| formula | symmetry | case | theory | remark | result | experimental value |
|---|---|---|---|---|---|---|
| IrNi4Zn5 (110) | No. 123 | 6.2 Å film | r2SCAN meta-GGA | doubtful | density of states within about 0.2 eV of the Fermi energy 0.637 states/eV per atom | - |
| RhCo8 | No. 139 | - | r2SCAN meta-GGA | - | compression modulus 211 GPa | - |
| pyrite iridium dioxide | - | nitrogen substitutional on oxygen (N_{O}), 1 in 16 | r2SCAN meta-GGA | - | cell length a 4.879 Å; ⟨d⟩ from the doped site to its 3 NNs 1.940 Å; atomic volume change ΔΩ/Ω0 -0.112 % | - |
| Hf2Te3Se3 | No. 6 | - | rev-vdW-DF2 | - | HfTe3–HfSe3 mixing energy (P-1 endmembers as reference) -7.076 meV/atom | - |
| AgGeTaO5 | No. 15 | - | AM05 | - | calculated widest band gap in the vicinity of the Fermi level 2.227 eV; calculated gap between the highest occupied and lowest unoccupied levels 2.227 eV | - |
| Mg2Hf2Pt3 | No. 166 | - | r2SCAN+D3(BJ)-ATM | - | V/N 18.7 Å³/atom | - |
| IrCoGa2 (110) | No. 123 | 8.3 Å film | r2SCAN meta-GGA | - | average nearest-neighbor distance 2.494 Å; extent of the slab's atomic coordinates along the surface normal 6.547 Å; shortest nearest-neighbor distance 2.426 Å | - |
| Cs2BaI4 | C2/m | (010) surface, 10.2 Å film | DFT (PBEsol) | - | E_surf 0.19 J/m2 | - |
| Bi2O2ClBr | No. 99 | two-dimensional crystal, 2 layers | r2SCAN+D3(BJ) | doubtful | CBM depth below vacuum 4.68 eV | - |
| Tl2ZrSe3 (010) | No. 11 | 8.0 Å film | r2SCAN meta-GGA | - | ionisation energy 5.62 eV | - |
| Al5Se8 (001) | No. 216 | 15.6 Å film | HSE06 hybrid DFT | - | vacuum work function 5.81 eV | - |
| CsRbBi2O5 | No. 1 | - | DFT (PBEsol) | - | Rb–neighbour distance averaged over the 4 closest atoms 2.880 Å | - |
| silver aluminum disulfide | No. 156 | carbon substitutional on sulfur (C_{S}) (4-fold site), 1 in 18 | optPBE-vdW | - | net magnetic moment of the simulation cell (spin only) 1.999 μB; maximum atom-resolved spin moment 0.407 μB | - |
| CuAlSTe (010) | No. 9 | 11.9 Å film | r2SCAN meta-GGA | - | E_surf 0.42 J/m2 | - |
| molybdenum monophosphide | No. 156 | - | SCAN+rVV10 | - | density of states within about 0.4 eV of the Fermi energy 0.374 states/eV per atom | - |
| WPd6Zn | No. 123 | - | HSE12s | - | density of states within about 0.4 eV of the Fermi energy 0.274 states/eV per atom | - |
| SnMoSe4 | - | bromine substitutional on selenium (Br_{Se}) (next to 2 Mo and 1 Sn) in a sheet, 1 in 24 | DFT-LDA | doubtful: it includes the strain energy of another functional's geometry | substitution energy -0.36 eV | - |
| LuScCu2O2Se2 | No. 99 | - | r2SCAN meta-GGA | - | V/N 15.3 Å³/atom | - |
| MnCoPt4Ni8 | P-1 | - | DFT (PBEsol) | - | net magnetization 0.82 μB/atom | - |
| hafnium zirconate | No. 109 | neutral copper at an interstitial site (Cu_{i}), 24-atom cell, from the pure elements | r2SCAN+D3(BJ) | - | energy of formation 5.73 eV | - |
| Sc2CoAl3 | No. 194 | neutral antisite cobalt on the scandium sublattice (Co_{Sc}), 36-atom cell | HSE12s | - | DOS spin polarization near EF 0.39 %; maximum atom-resolved spin moment 2.047 μB | - |
| AgTeI (010) | No. 12 | 8.4 Å film | SOGGA | doubtful: it includes the strain energy of another functional's geometry | E_surf 0.37 J/m2 | - |
| MnNi3Ga2 | P-3m1 | (10-10) surface, 3.5 Å film | HSE06 hybrid DFT | - | net magnetization 0.77 μB/atom | - |
| Co3Si | No. 194 | indium substitutional on cobalt (In_{Co}), 1 in 18 | r2SCAN meta-GGA | - | substitution energy 2.07 eV | - |
| Nb3B2 | No. 127 | copper substitutional on niobium (Cu_{Nb}) (12-fold site), 1 in 18 | r2SCAN meta-GGA | - | density of states within about 0.4 eV of the Fermi energy 0.325 states/eV per atom | - |
| Rb2TeSeS4 | No. 1 | - | DFT (PBEsol) | - | effective mass of electrons 0.87 m_0 | - |
| InAl3P2Sb2 | P3m1 | (11-20) surface, 10.4 Å film | HISS+SOC | doubtful: it includes the strain energy of another functional's geometry | E_surf 0.59 J/m2 | - |
| NiAs-type ScTe | P63/mmc | - | DFT (PBEsol) | - | cell length a 4.029 Å; unit cell dimension c 6.980 Å | a = 4.12, c = 6.748 Å (NiAs type, 298 K) |
| CaRu2P2 | No. 139 | strontium substitutional on calcium (Sr_{Ca}), 1 in 5 | r2SCAN meta-GGA | - | substitution energy 0.20 eV | - |
| Sr4Bi2O | No. 139 | - | DFT (PBEsol) | - | direction-averaged hole mass mh (harmonic mean) 0.177 m_0 | - |
| α-tungsten monocarbide | - | magnesium substitutional on tungsten (Mg_{W}), 2.78% Mg | DFT-LDA | - | density of states within about 0.4 eV of the Fermi energy 0.232 states/eV per atom | - |
| Co2GaGe2 | No. 164 | - | PBEsol+DMFT | - | largest local d moment surviving at long times in the paramagnet 0.062 μB; highest instantaneous on-site magnetic moment of the d electrons 1.345 μB | - |